Calculated properties

[r²SCAN + Boltzmann transport with a constant mean free path] Mg3In (space group P63/mmc), r2SCAN structure (remark: not checked against measurements): transverse orbital magnetoresistance Δρ/ρ (averaged over three axes, with field times mean free path at 100 T nm) = 4.9 %, transverse orbital magnetoresistance Δρ/ρ (averaged over three axes, with field times mean free path at 1000 T nm) = 86 %, longitudinal orbital magnetoresistance Δρ/ρ (averaged over three axes, with field times mean free path at 100 T nm) = 2.7 %, longitudinal orbital magnetoresistance Δρ/ρ (averaged over three axes, with field times mean free path at 1000 T nm) = 32 %
[LAK + Boltzmann transport with a constant mean free path] Sn4Pd (space group Ccce), r2SCAN cell and atomic positions, with b > a > c (remark: not checked against measurements): transverse orbital magnetoresistance Δρ/ρ (averaged over three axes, with field times mean free path at 100 T nm) = 6.0 %, transverse orbital magnetoresistance Δρ/ρ (averaged over three axes, with field times mean free path at 1000 T nm) = 140 %, longitudinal orbital magnetoresistance Δρ/ρ (averaged over three axes, with field times mean free path at 100 T nm) = 2.3 %, longitudinal orbital magnetoresistance Δρ/ρ (averaged over three axes, with field times mean free path at 1000 T nm) = 30 %
[r²SCAN + Boltzmann transport with a constant mean free path] Ru2LuSi2 (space group I4/mmm), r2SCAN-optimized geometry (remark: not checked against measurements): transverse orbital magnetoresistance Δρ/ρ (averaged over three axes, with field times mean free path at 100 T nm) = 0.38 %, transverse orbital magnetoresistance Δρ/ρ (averaged over three axes, with field times mean free path at 1000 T nm) = 16 %, longitudinal orbital magnetoresistance Δρ/ρ (averaged over three axes, with field times mean free path at 100 T nm) = 0.16 %, longitudinal orbital magnetoresistance Δρ/ρ (averaged over three axes, with field times mean free path at 1000 T nm) = 7.5 %
[HSE06 + Boltzmann transport with a constant mean free path] CsHg (space group P-1), r2SCAN structure, axes a < b < c (remark: not checked against measurements): transverse orbital magnetoresistance Δρ/ρ (averaged over three axes, with field times mean free path at 100 T nm) = 3.0 %, transverse orbital magnetoresistance Δρ/ρ (averaged over three axes, with field times mean free path at 1000 T nm) = 62 %, longitudinal orbital magnetoresistance Δρ/ρ (averaged over three axes, with field times mean free path at 100 T nm) = 1.7 %, longitudinal orbital magnetoresistance Δρ/ρ (averaged over three axes, with field times mean free path at 1000 T nm) = 29 %
[HSE06 + Boltzmann transport with a constant mean free path] marcasite-type copper diselenide, r2SCAN cell and atomic positions, with b > a > c (remark: not checked against measurements): transverse orbital magnetoresistance Δρ/ρ (averaged over three axes, with field times mean free path at 100 T nm) = 0.33 %, transverse orbital magnetoresistance Δρ/ρ (averaged over three axes, with field times mean free path at 1000 T nm) = 12 %, longitudinal orbital magnetoresistance Δρ/ρ (averaged over three axes, with field times mean free path at 100 T nm) = 0.23 %, longitudinal orbital magnetoresistance Δρ/ρ (averaged over three axes, with field times mean free path at 1000 T nm) = 7.1 %
[PBEsol + Boltzmann transport with a constant mean free path] CdPd5P (space group P4/mmm), r2SCAN-optimized geometry (remark: not checked against measurements): transverse orbital magnetoresistance Δρ/ρ (averaged over three axes, with field times mean free path at 100 T nm) = 1.4 %, transverse orbital magnetoresistance Δρ/ρ (averaged over three axes, with field times mean free path at 1000 T nm) = 41 %, longitudinal orbital magnetoresistance Δρ/ρ (averaged over three axes, with field times mean free path at 100 T nm) = 0.63 %, longitudinal orbital magnetoresistance Δρ/ρ (averaged over three axes, with field times mean free path at 1000 T nm) = 15 %
[r²SCAN + Boltzmann transport with a constant mean free path] Pb5Ba3 (space group Cmcm), r2SCAN-optimized geometry with lattice parameters b < a < c (remark: not checked against measurements): transverse orbital magnetoresistance Δρ/ρ (averaged over three axes, with field times mean free path at 100 T nm) = 3.1 %, transverse orbital magnetoresistance Δρ/ρ (averaged over three axes, with field times mean free path at 1000 T nm) = 84 %, longitudinal orbital magnetoresistance Δρ/ρ (averaged over three axes, with field times mean free path at 100 T nm) = 2.0 %, longitudinal orbital magnetoresistance Δρ/ρ (averaged over three axes, with field times mean free path at 1000 T nm) = 33 %
[r²SCAN + spin-orbit coupling + Boltzmann transport with a constant mean free path] Os2LaB2 (space group Fddd), r2SCAN-optimized geometry with lattice parameters a < b < c (remark: not checked against measurements): transverse orbital magnetoresistance Δρ/ρ (averaged over three axes, with field times mean free path at 100 T nm) = 1.2 %, transverse orbital magnetoresistance Δρ/ρ (averaged over three axes, with field times mean free path at 1000 T nm) = 39 %, longitudinal orbital magnetoresistance Δρ/ρ (averaged over three axes, with field times mean free path at 100 T nm) = 0.29 %, longitudinal orbital magnetoresistance Δρ/ρ (averaged over three axes, with field times mean free path at 1000 T nm) = 7.4 %
[r²SCAN + spin-orbit coupling + Boltzmann transport with a constant mean free path] Cu4Zr3Si4 (space group Immm), r2SCAN-optimized geometry with lattice parameters a < b < c (remark: not checked against measurements): transverse orbital magnetoresistance Δρ/ρ (averaged over three axes, with field times mean free path at 100 T nm) = 1.5 %, transverse orbital magnetoresistance Δρ/ρ (averaged over three axes, with field times mean free path at 1000 T nm) = 45 %, longitudinal orbital magnetoresistance Δρ/ρ (averaged over three axes, with field times mean free path at 100 T nm) = 0.77 %, longitudinal orbital magnetoresistance Δρ/ρ (averaged over three axes, with field times mean free path at 1000 T nm) = 17 %
[r²SCAN + Boltzmann transport with a constant mean free path] SnCu3 (space group P63/mmc), r2SCAN-optimized geometry (remark: not checked against measurements): transverse orbital magnetoresistance Δρ/ρ (averaged over three axes, with field times mean free path at 100 T nm) = 3.0 %, transverse orbital magnetoresistance Δρ/ρ (averaged over three axes, with field times mean free path at 1000 T nm) = 55 %, longitudinal orbital magnetoresistance Δρ/ρ (averaged over three axes, with field times mean free path at 100 T nm) = 1.5 %, longitudinal orbital magnetoresistance Δρ/ρ (averaged over three axes, with field times mean free path at 1000 T nm) = 27 %
[HSE06 + Boltzmann transport with a constant mean free path] L21 InAg2La, r2SCAN-optimized geometry (remark: not checked against measurements; the lattice has imaginary phonons at 295 K in one or more functionals): transverse orbital magnetoresistance Δρ/ρ (averaged over three axes, with field times mean free path at 100 T nm) = 1.7 %, transverse orbital magnetoresistance Δρ/ρ (averaged over three axes, with field times mean free path at 1000 T nm) = 67 %, longitudinal orbital magnetoresistance Δρ/ρ (averaged over three axes, with field times mean free path at 100 T nm) = 0.52 %, longitudinal orbital magnetoresistance Δρ/ρ (averaged over three axes, with field times mean free path at 1000 T nm) = 11 %
[r²SCAN + spin-orbit coupling + Boltzmann transport with a constant mean free path] L12 Ni3Ge, r2SCAN-optimized geometry (remark: not checked against measurements): transverse orbital magnetoresistance Δρ/ρ (averaged over three axes, with field times mean free path at 100 T nm) = 0.74 %, transverse orbital magnetoresistance Δρ/ρ (averaged over three axes, with field times mean free path at 1000 T nm) = 33 %, longitudinal orbital magnetoresistance Δρ/ρ (averaged over three axes, with field times mean free path at 100 T nm) = 0.12 %, longitudinal orbital magnetoresistance Δρ/ρ (averaged over three axes, with field times mean free path at 1000 T nm) = 2.5 %
[LAK + Boltzmann transport with a constant mean free path] In5Hf2 (space group P4/mbm), r2SCAN-optimized geometry (remark: not checked against measurements): transverse orbital magnetoresistance Δρ/ρ (averaged over three axes, with field times mean free path at 100 T nm) = 3.6 %, transverse orbital magnetoresistance Δρ/ρ (averaged over three axes, with field times mean free path at 1000 T nm) = 78 %, longitudinal orbital magnetoresistance Δρ/ρ (averaged over three axes, with field times mean free path at 100 T nm) = 2.6 %, longitudinal orbital magnetoresistance Δρ/ρ (averaged over three axes, with field times mean free path at 1000 T nm) = 40 %
[HSE06 + Boltzmann transport with a constant mean free path] CuZrSi (space group Pnma), r2SCAN-optimized geometry with lattice parameters b < a < c (remark: not checked against measurements): transverse orbital magnetoresistance Δρ/ρ (averaged over three axes, with field times mean free path at 100 T nm) = 1.5 %, transverse orbital magnetoresistance Δρ/ρ (averaged over three axes, with field times mean free path at 1000 T nm) = 44 %, longitudinal orbital magnetoresistance Δρ/ρ (averaged over three axes, with field times mean free path at 100 T nm) = 1.0 %, longitudinal orbital magnetoresistance Δρ/ρ (averaged over three axes, with field times mean free path at 1000 T nm) = 28 %
[PBEsol + Boltzmann transport with a constant mean free path] Cu2LiP2 (space group I4/mmm), r2SCAN-optimized geometry (remark: not checked against measurements): transverse orbital magnetoresistance Δρ/ρ (averaged over three axes, with field times mean free path at 100 T nm) = 0.28 %, transverse orbital magnetoresistance Δρ/ρ (averaged over three axes, with field times mean free path at 1000 T nm) = 10 %, longitudinal orbital magnetoresistance Δρ/ρ (averaged over three axes, with field times mean free path at 100 T nm) = 0.15 %, longitudinal orbital magnetoresistance Δρ/ρ (averaged over three axes, with field times mean free path at 1000 T nm) = 7.6 %
[r²SCAN + spin-orbit coupling + Boltzmann transport with a constant mean free path] CaNiGeH (space group P4/nmm), r2SCAN structure (remark: not checked against measurements): transverse orbital magnetoresistance Δρ/ρ (averaged over three axes, with field times mean free path at 100 T nm) = 1.1 %, transverse orbital magnetoresistance Δρ/ρ (averaged over three axes, with field times mean free path at 1000 T nm) = 47 %, longitudinal orbital magnetoresistance Δρ/ρ (averaged over three axes, with field times mean free path at 100 T nm) = 0.090 %, longitudinal orbital magnetoresistance Δρ/ρ (averaged over three axes, with field times mean free path at 1000 T nm) = 1.8 %
[HSE06 + Boltzmann transport with a constant mean free path] Nb5Ge3B (space group P63/mcm), r2SCAN structure (remark: not checked against measurements): transverse orbital magnetoresistance Δρ/ρ (averaged over three axes, with field times mean free path at 100 T nm) = 4.5 %, transverse orbital magnetoresistance Δρ/ρ (averaged over three axes, with field times mean free path at 1000 T nm) = 89 %, longitudinal orbital magnetoresistance Δρ/ρ (averaged over three axes, with field times mean free path at 100 T nm) = 2.2 %, longitudinal orbital magnetoresistance Δρ/ρ (averaged over three axes, with field times mean free path at 1000 T nm) = 30 %
[r²SCAN + spin-orbit coupling + Boltzmann transport with a constant mean free path] CaAuIn2 (space group Cmcm), r2SCAN structure, axes a < c < b (remark: not checked against measurements): transverse orbital magnetoresistance Δρ/ρ (averaged over three axes, with field times mean free path at 100 T nm) = 1.7 %, transverse orbital magnetoresistance Δρ/ρ (averaged over three axes, with field times mean free path at 1000 T nm) = 41 %, longitudinal orbital magnetoresistance Δρ/ρ (averaged over three axes, with field times mean free path at 100 T nm) = 0.53 %, longitudinal orbital magnetoresistance Δρ/ρ (averaged over three axes, with field times mean free path at 1000 T nm) = 12 %
[r²SCAN + Boltzmann transport with a constant mean free path] YNiGa (space group Pnma), r2SCAN structure, axes b < a < c (remark: not checked against measurements): transverse orbital magnetoresistance Δρ/ρ (averaged over three axes, with field times mean free path at 100 T nm) = 2.2 %, transverse orbital magnetoresistance Δρ/ρ (averaged over three axes, with field times mean free path at 1000 T nm) = 48 %, longitudinal orbital magnetoresistance Δρ/ρ (averaged over three axes, with field times mean free path at 100 T nm) = 1.3 %, longitudinal orbital magnetoresistance Δρ/ρ (averaged over three axes, with field times mean free path at 1000 T nm) = 25 %
[PBEsol + Boltzmann transport with a constant mean free path] beta-ZnPd (space group P4/mmm), r2SCAN-optimized geometry (remark: not checked against measurements): transverse orbital magnetoresistance Δρ/ρ (averaged over three axes, with field times mean free path at 100 T nm) = 0.71 %, transverse orbital magnetoresistance Δρ/ρ (averaged over three axes, with field times mean free path at 1000 T nm) = 20 %, longitudinal orbital magnetoresistance Δρ/ρ (averaged over three axes, with field times mean free path at 100 T nm) = 0.11 %, longitudinal orbital magnetoresistance Δρ/ρ (averaged over three axes, with field times mean free path at 1000 T nm) = 2.6 %
[LAK + Boltzmann transport with a constant mean free path] Al4La (space group I4/mmm), r2SCAN-optimized geometry (remark: not checked against measurements): transverse orbital magnetoresistance Δρ/ρ (averaged over three axes, with field times mean free path at 100 T nm) = 1.6 %, transverse orbital magnetoresistance Δρ/ρ (averaged over three axes, with field times mean free path at 1000 T nm) = 37 %, longitudinal orbital magnetoresistance Δρ/ρ (averaged over three axes, with field times mean free path at 100 T nm) = 0.69 %, longitudinal orbital magnetoresistance Δρ/ρ (averaged over three axes, with field times mean free path at 1000 T nm) = 14 %
[HSE06 + Boltzmann transport with a constant mean free path] Au2ScAl (space group Fm-3m), r2SCAN structure (remark: not checked against measurements): transverse orbital magnetoresistance Δρ/ρ (averaged over three axes, with field times mean free path at 100 T nm) = 1.2 %, transverse orbital magnetoresistance Δρ/ρ (averaged over three axes, with field times mean free path at 1000 T nm) = 41 %, longitudinal orbital magnetoresistance Δρ/ρ (averaged over three axes, with field times mean free path at 100 T nm) = 0.74 %, longitudinal orbital magnetoresistance Δρ/ρ (averaged over three axes, with field times mean free path at 1000 T nm) = 9.8 %
[PBEsol + Boltzmann transport with a constant mean free path] Zr3Te (space group I-4), r2SCAN-optimized geometry (remark: not checked against measurements): transverse orbital magnetoresistance Δρ/ρ (averaged over three axes, with field times mean free path at 100 T nm) = 4.0 %, transverse orbital magnetoresistance Δρ/ρ (averaged over three axes, with field times mean free path at 1000 T nm) = 99 %, longitudinal orbital magnetoresistance Δρ/ρ (averaged over three axes, with field times mean free path at 100 T nm) = 1.6 %, longitudinal orbital magnetoresistance Δρ/ρ (averaged over three axes, with field times mean free path at 1000 T nm) = 26 %
[PBEsol + Boltzmann transport with a constant mean free path] AlNaSi (space group P4/nmm), r2SCAN-optimized geometry (remark: not checked against measurements): transverse orbital magnetoresistance Δρ/ρ (averaged over three axes, with field times mean free path at 100 T nm) = 5.6 %, transverse orbital magnetoresistance Δρ/ρ (averaged over three axes, with field times mean free path at 1000 T nm) = 150 %, longitudinal orbital magnetoresistance Δρ/ρ (averaged over three axes, with field times mean free path at 100 T nm) = 1.6 %, longitudinal orbital magnetoresistance Δρ/ρ (averaged over three axes, with field times mean free path at 1000 T nm) = 14 %
[LAK + Boltzmann transport with a constant mean free path] rhombohedral silver antimony telluride, r2SCAN-optimized geometry (remark: not checked against measurements; without dispersion, so weakly bound layers or chains may lie too far apart; the lattice has imaginary phonons at 295 K in one or more functionals): transverse orbital magnetoresistance Δρ/ρ (averaged over three axes, with field times mean free path at 100 T nm) = 3.9 %, transverse orbital magnetoresistance Δρ/ρ (averaged over three axes, with field times mean free path at 1000 T nm) = 200 %, longitudinal orbital magnetoresistance Δρ/ρ (averaged over three axes, with field times mean free path at 100 T nm) = 1.8 %, longitudinal orbital magnetoresistance Δρ/ρ (averaged over three axes, with field times mean free path at 1000 T nm) = 41 %
[HSE06 + Boltzmann transport with a constant mean free path] HfSb (space group Cmcm), r2SCAN-optimized geometry with lattice parameters a < b < c (remark: not checked against measurements): transverse orbital magnetoresistance Δρ/ρ (averaged over three axes, with field times mean free path at 100 T nm) = 1.0 %, transverse orbital magnetoresistance Δρ/ρ (averaged over three axes, with field times mean free path at 1000 T nm) = 32 %, longitudinal orbital magnetoresistance Δρ/ρ (averaged over three axes, with field times mean free path at 100 T nm) = 0.32 %, longitudinal orbital magnetoresistance Δρ/ρ (averaged over three axes, with field times mean free path at 1000 T nm) = 8.1 %
[r²SCAN + Boltzmann transport with a constant mean free path] YIr2Si2 (space group I4/mmm), r2SCAN structure (remark: not checked against measurements): transverse orbital magnetoresistance Δρ/ρ (averaged over three axes, with field times mean free path at 100 T nm) = 0.48 %, transverse orbital magnetoresistance Δρ/ρ (averaged over three axes, with field times mean free path at 1000 T nm) = 17 %, longitudinal orbital magnetoresistance Δρ/ρ (averaged over three axes, with field times mean free path at 100 T nm) = 0.29 %, longitudinal orbital magnetoresistance Δρ/ρ (averaged over three axes, with field times mean free path at 1000 T nm) = 11 %
[r²SCAN + spin-orbit coupling + Boltzmann transport with a constant mean free path] GaPtZr (space group P-62m), r2SCAN-optimized geometry (remark: not checked against measurements): transverse orbital magnetoresistance Δρ/ρ (averaged over three axes, with field times mean free path at 100 T nm) = 0.75 %, transverse orbital magnetoresistance Δρ/ρ (averaged over three axes, with field times mean free path at 1000 T nm) = 46 %, longitudinal orbital magnetoresistance Δρ/ρ (averaged over three axes, with field times mean free path at 100 T nm) = 0.48 %, longitudinal orbital magnetoresistance Δρ/ρ (averaged over three axes, with field times mean free path at 1000 T nm) = 25 %
[HSE06 + Boltzmann transport with a constant mean free path] Ta (space group Im-3m), r2SCAN structure (remark: not checked against measurements): transverse orbital magnetoresistance Δρ/ρ (averaged over three axes, with field times mean free path at 100 T nm) = 0.15 %, transverse orbital magnetoresistance Δρ/ρ (averaged over three axes, with field times mean free path at 1000 T nm) = 9.0 %, longitudinal orbital magnetoresistance Δρ/ρ (averaged over three axes, with field times mean free path at 100 T nm) = 0.060 %, longitudinal orbital magnetoresistance Δρ/ρ (averaged over three axes, with field times mean free path at 1000 T nm) = 2.3 %
[LAK + Boltzmann transport with a constant mean free path] Ta5GeB2 (space group I4/mcm), r2SCAN structure (remark: not checked against measurements): transverse orbital magnetoresistance Δρ/ρ (averaged over three axes, with field times mean free path at 100 T nm) = 2.1 %, transverse orbital magnetoresistance Δρ/ρ (averaged over three axes, with field times mean free path at 1000 T nm) = 58 %, longitudinal orbital magnetoresistance Δρ/ρ (averaged over three axes, with field times mean free path at 100 T nm) = 0.68 %, longitudinal orbital magnetoresistance Δρ/ρ (averaged over three axes, with field times mean free path at 1000 T nm) = 10 %
[r²SCAN + Boltzmann transport with a constant mean free path] PdSrGe3 (space group I4mm), r2SCAN-optimized geometry (remark: not checked against measurements): transverse orbital magnetoresistance Δρ/ρ (averaged over three axes, with field times mean free path at 100 T nm) = 1.6 %, transverse orbital magnetoresistance Δρ/ρ (averaged over three axes, with field times mean free path at 1000 T nm) = 45 %, longitudinal orbital magnetoresistance Δρ/ρ (averaged over three axes, with field times mean free path at 100 T nm) = 0.69 %, longitudinal orbital magnetoresistance Δρ/ρ (averaged over three axes, with field times mean free path at 1000 T nm) = 14 %
[r²SCAN + spin-orbit coupling + Boltzmann transport with a constant mean free path] Sn3Ba5 (space group I4/mcm), r2SCAN-optimized geometry (remark: not checked against measurements; its Fermi surface is small, so slight doping could change this greatly): transverse orbital magnetoresistance Δρ/ρ (averaged over three axes, with field times mean free path at 100 T nm) = 2.2 %, transverse orbital magnetoresistance Δρ/ρ (averaged over three axes, with field times mean free path at 1000 T nm) = 110 %, longitudinal orbital magnetoresistance Δρ/ρ (averaged over three axes, with field times mean free path at 100 T nm) = 0.16 %, longitudinal orbital magnetoresistance Δρ/ρ (averaged over three axes, with field times mean free path at 1000 T nm) = 2.4 %